DFT results

1. α-quartz SiO2 (P3221), Mg on Si's site next to Mg on Si's site, charge 0, atom: Mg with 4 O at 1.89 to 2.27 Å, part of the defect: r2SCAN ΔSCF (remark: such values missed their lab check, which had only other elements; the frozen core may make Mg's shifts 10 to 20% too large) Mg 2p core-level binding energy shift relative to substitutional Mg on the Si site in charge state -2 4.57 eV, initial-state component of the Mg 2p XPS chemical shift, referenced to magnesium substituting for silicon in the -2 charge state 4.39 eV, final-state contribution to the Mg 2p core-level shift relative to Mg on the Si site in charge state -2 0.18 eV
2. InN(101̄0) clean surface, reaction Be (adatom) + In (top layer) → Be (top layer) + In (adatom) (an adatom's exchange into the top layer), 1.61 nm² supercell: HSE06-D3(BJ)//r2SCAN+rVV10 (remark: not checked against measurements; a carrier lies partly on the slab's underside; its electronic state is in doubt) ΔE_rxn -1.70 eV
3. polar orthorhombic (Pca21) HfO2 with Ga on 12.5% of the cation sites and Ta on 12.5% of the cation sites, stress-free, one quasi-random Hf24Ga4Ta4O64 cell, single domain, axis 1 the long one and 3 along the polarization as counted from fluorite: r²SCAN (remark: not checked against measurements; the polar phase is strongly distorted; uncertain, as one strain is very soft; functionals disagree widely) piezoelectric charge constant d33 -17.0 pm/V
4. Ta (tantalum) (Im3̄m, cubic), step edge parallel to [11̄1] between (110) terraces, no reconstruction, monolayer-high, from the (5 4 1̄) vicinal surface with 12.1 Å wide terraces: r2SCAN+rVV10 on rescaled PBEsol geometries (remark: this method missed its lab check; run without spin, though a magnetic state lies lower) step energy per repeat unit along the edge 541 meV, step formation energy β per unit length 189.0 meV/Å
5. SiMe3(OMe) adsorbed on bare TiN(100), undissociated, 0.86 molecules/nm²: rev-vdW-DF2 (remark: the same calculation in r2SCAN+rVV10 missed its lab check) adsorption energy, defined as E(adsorbate/surface) − E(surface) − E(free adsorbate) -0.84 eV
6. alpha-GeTe (R3m), B on Te's site: DD-RSH-CAM shortest B–Ge bond length, q = -3 2.23 Å, displacement of B from the lattice site in charge state -3 0.18 Å
7. aqueous [TaO(C4H5O4)(OH)2(H2O)2], distorted octahedral, singlet, ligand bound by 1 carboxyl O, protonated at carboxyl O; ligand, in any protonation state: succinate: B3LYP-D4/C-PCM with no outer waters largest harmonic wavenumber 3803 cm^-1
8. gas-phase electron–FeCl(CO)₃ collision process yielding the Fe(CO)₃⁺ fragment ion, a neutral Cl atom and 2 free electrons: B2GP-PLYP-D3(BJ)//ωB97X-D3(BJ) (remark: not checked against measurements; a ground state's spin is unsure) thermochemical threshold at 0 K 10.86 eV
9. HBr/γ-TiAl(110) (Al-terminated): optB88-vdW//rev-vdW-DF2 (remark: the same calculation in rev-vdW-DF2 missed its lab check on binding energies) free energy of adsorption with harmonic vibrational contributions at 200 °C and 10 Pa 0.68 eV, free energy of adsorption with harmonic vibrational contributions at 300 °C and 10 Pa 0.88 eV, free energy of adsorption with harmonic vibrational contributions at 400 °C and 10 Pa 1.08 eV
10. cleavage of the ReF₃–F bond in gas-phase ReF₄: B2GP-PLYP-D3(BJ)//ωB97X-D3(BJ) (remark: not checked against measurements) BDE at 0 K 4.59 eV
11. single gas-phase pair of neutral Ba and Os atoms, lowest-energy state found, with respect to the isolated atoms: scalar-relativistic Hartree-Fock (remark: not checked against measurements) energy relative to the separated atoms at R = 0.4 Å 8886.5 eV, energy relative to the separated atoms at R = 0.45 Å 6183.1 eV, energy relative to the separated atoms at R = 0.5 Å 4459.7 eV, energy relative to the separated atoms at R = 0.6 Å 2476.1 eV, energy relative to the separated atoms at R = 0.7 Å 1431.6 eV, energy relative to the separated atoms at R = 0.8 Å 856.8 eV
12. an O vacancy near the interface of amorphous Al2O3 on amorphous InGa3Zn2O8, 5.2 Å into the amorphous Al2O3 from interface 1, total charge +2, reaction: H in the O vacancy + H on a nearby anion → the vacancy + H2: r2SCAN + transition-state theory with a kT/h prefactor (remark: one path at one site in one model; the H2 is bound to the site; the reactants have a lower arrangement; not checked against measurements) base-10 logarithm of the zero-point-corrected forward rate in s⁻¹ at 125 °C 1.1, base-10 logarithm of the zero-point-corrected forward rate in s⁻¹ at 400 °C 6.1
13. 4H-silicon carbide, oxygen–vacancy complex (O_C–V_Si), 4H crystal, complex on hexagonal (h) carbon and cubic (k) silicon sites, Q = -1, electron spin 1/2, roughly C1 geometry: DD-PBE0 on HSE06 geometries total spin population on the C atoms 0.94 electrons, total spin population on the O atoms 0.00 electrons, total spin population on the Si atoms 0.06 electrons
14. gas-phase dissociative ionization e⁻ + InCl3(OMe2) → InCl2(OMe2) + Cl⁺ + 2 e⁻: B2GP-PLYP-D3(BJ)//ωB97X-D3(BJ) (remark: not checked against measurements) thermochemical threshold at 0 K 16.82 eV
15. interstitial oxygen in amorphous gallium zinc oxide (Ga:Zn = 1:1), site hosting a peroxide anion at net defect charge 0, cation–O distances 1.88 Å (Ga) and 1.99 Å (Zn) for one atom, 1.98 and 1.98 Å (both Zn) for the other, electron chemical potential at the CBM, ½O₂ reference state: HSE06 (relaxed in HSE06) (remark: a learned potential made the glass; not checked against measurements, and a related check on crystals missed; one site in one model) formation energy at charge 0 1.00 eV, formation energy at charge -1 0.35 eV, formation energy at charge -2 -1.01 eV
16. aqueous cleavage of the Si-O bond of Si(CH(CH3)2)(OH)2-OSiH3 (a cluster model of a low-k film or a silane's monolayer) by acid hydrolysis with H3O⁺, associative attack at 1 molar etchant, with 3 more water molecules included explicitly: ωB97M-V/C-PCM//B3LYP-D4 (remark: this method missed its lab check; in ωB97M-V/SMD it lies below a neighboring minimum, so is no barrier from that side; probably too high, as the hydronium must stay beside the bond) Gibbs free energy of the first transition state (Si-O bond formation and 2 H transfers) relative to the separated reactants at 25 °C 97.1 kJ mol⁻¹, G_rel of transition state 2 (H transfer and Si–O bond rupture, 25 °C, zero at the isolated reactants) 91.2 kJ mol⁻¹
17. N-decorated Mo(110)–bcc Ta(110) coincidence interface, Γ = 1/0.63 atoms/nm², 9:8 interface supercell, twisted by 19.5°, Ta lattice strained 1.1% and 1.1%: r²SCAN (remark: not checked against measurements; an idealized interface, with no sites tried inside the Ta; an atom of the conductor has entered the other material) segregation energy at the most stable site, relative to an interstitial site in bulk Mo (negative = favorable segregation) -2.20 eV
18. otherwise uncovered Si₀.₅Ge₀.₅(001)-2×1, commensurate with the silicon lattice at −2.0% strain, reaction H* + H* → H2(g) (recombinative desorption) at neighbouring atoms of two dimers in one row (Si-H and Si-H), 2.36 nm² supercell: HSE06-D3(BJ)//r2SCAN+rVV10 (remark: r2SCAN+rVV10 missed its lab check on barriers; a higher saddle may lie on the way; its electronic state is in doubt; one random arrangement of the alloy) activation energy barrier (E_a) 2.77 eV, reverse barrier from the adsorbed products 0.98 eV
19. H_O (one H on an O site) in amorphous In-Sn-Zn oxide with In:Sn:Zn = 3:1:2, E_F at the CBM, chemical potentials referenced to ½O₂ and ½H₂: r²SCAN (remark: a learned potential made the glass; not checked against measurements) site-to-site variation (standard deviation) of ΔH_f for the defect with charge +1 0.31 eV
20. free-standing rock-salt (Fm-3m) MgO(110) slab with 10 cation layers, 2×2 in-plane cell, uptake of 7 H₂O per face per 50 Å²: PBEsol on r2SCAN+rVV10 geometries (remark: not checked against measurements; some molecules are loosely bound and turn easily; sensitive to the arrangement of H) absolute vacuum-level difference between the two surfaces 0.01 eV
21. the gas-phase reaction TiBr4 + HF → TiFBr3 + HBr: CCSD(T)//PBE0-D3(BJ) (remark: not checked against measurements) ΔH_298K for the reaction -10.0 kJ mol⁻¹
22. β-Si3N4(0001) with 6.0 NH2 and 6.0 NH per nm², C atom (in C5H5Mg; bonded to H and 2 C; one of 3 alike) of the adsorbed product of the step N-H* + MgCp2 → N-Mg(C5H5)* + CpH, coverage 0.67 per nm²: r2SCAN ΔSCF on r2SCAN+rVV10 geometries (remark: its lab check passed, but had no case like this; the product may have lower forms) E_B(C 1s) (adsorbate-free surface E_vac = 0, calibrated to one experimental line) 287.65 eV
23. the reaction SiHN(C(CH3)(NCH3))(CH3)* → Me-amd* + SiH* on Ni-terminated δ-Ni2Si(100) (axes b < a < c), Me-amd: N,N'-dimethylacetamidinate: harmonic transition-state theory on optB88-vdW//rev-vdW-DF2 (remark: the same calculation in rev-vdW-DF2 missed its lab check on barriers) lg(k_fwd/s⁻¹) at 200 °C 6.0, lg(k_fwd/s⁻¹) at 300 °C 7.2, lg(k_fwd/s⁻¹) at 400 °C 8.0, log10 of the reverse rate constant in s⁻¹ at 300 °C, per site at unit coverages 8.6
24. vacancy of Se in free-standing monolayer PdSe2 (pentagonal): HSE (remark: such values missed their lab check) (+1/0) level relative to the valence band maximum -0.09 eV, (+1/0) level's depth below the conduction band minimum 2.30 eV, defect level ε(+1/0) with respect to the vacuum level -6.06 eV, (0/−1) level relative to the valence band maximum 1.88 eV, (0/−1) level's depth below the conduction band minimum 0.34 eV, defect level ε(0/-1) with respect to the vacuum level -4.10 eV
25. perovskite SrHfO₃ with 1 Ca substituting for Hf and 1 O vacancy per 8 formula units, minimum-energy configuration among those sampled, fully optimized, P1 symmetry, a ≤ b ≤ c in pseudocubic notation: GGA-PBEsol (remark: not checked against measurements) lattice parameter a 4.079 Å, b lattice parameter 4.097 Å, c-axis lattice constant 4.098 Å, cell volume per formula unit 68.46 Å³, ⟨B–X–B⟩ angle (B = octahedral cation, X = bridging anion) 155.4 deg, maximum angular distortion of the unit cell from 90° 0.5 deg
26. an O vacancy with added N near the interface of amorphous HfO2 on amorphous InGa3Zn2O8, 1.0 Å into the amorphous HfO2 from interface 1: r²SCAN (remark: one site in one model; not checked against measurements) energy required to remove the N atom to a free neutral atom at fixed defect charge 0 6.16 eV
27. Br/Al(110) with 17.8 Br atoms nm⁻² adsorbed on the originally clean surface, 0.90 nm² supercell: r2SCAN+rVV10 (remark: a rebuilt layer, which a real surface needn't reach) ⟨q_Bader⟩ before modification, lifted surface Al bonded to 5 added Br -0.07 e, mean net Bader charge after modification, lifted surface Al atoms bonded to 5 added Br atoms 2.35 e
28. gaseous Si(OCH3)2(CH2CH2CH3)(OSiH2OSiH2OH): ωB97X-D3(BJ) total dipole moment 2.82 D
29. OsAl (Pm3̄m, cubic), migration of the fluorine interstitial, F₂ pressure of 1 bar, dilute limit assumed, compound phases excluded: RPBE + harmonic transition-state theory on rescaled r2SCAN geometries and vibrations (remark: not checked against measurements) log₁₀[Φ/(atoms m⁻¹ s⁻¹)] at 100 °C -9.1, log₁₀[Φ/(atoms m⁻¹ s⁻¹)] at 400 °C 3.1, log₁₀[Φ/(atoms m⁻¹ s⁻¹)] at 800 °C 8.8
30. MoP (molybdenum phosphide) (P6̄m2, hexagonal): r²SCAN (remark: not checked against measurements) (ρ₀λ)_a, constant mean free path 13.0 ×10⁻¹⁶ Ω m², (ρ₀λ)_c, constant mean free path 9.16 ×10⁻¹⁶ Ω m², directionally averaged resistivity–mean free path product, constant-λ approximation 11.4 ×10⁻¹⁶ Ω m²
31. hexagonal close-packed ruthenium, vacancy-assisted diffusion of substitutional titanium on ruthenium sites, path: the lowest for long-range travel: RPBE diffusion energy barrier 2.12 eV
32. amorphous ternary oxide containing indium and zinc in a mole ratio of 2 to 1, O atom (neighbours In at 2.13 Å (which has 5 O), In at 2.22 Å (5 O), In at 2.25 Å (5 O), In at 2.31 Å (6 O); 2.76 Å from the defect) at an O vacancy (charge +2; the missing O was bonded to 3 In; nearest metals In at 2.2 Å, In at 2.2 Å, In at 2.8 Å, In at 3.3 Å and In at 3.6 Å): LAK on r2SCAN geometries (remark: such values missed their lab check; a learned potential made the glass; includes a lasting rearrangement of the glass) electric quadrupole coupling constant C_Q of the O-17 nucleus 2.76 MHz, electric-field-gradient (EFG) asymmetry η 0.70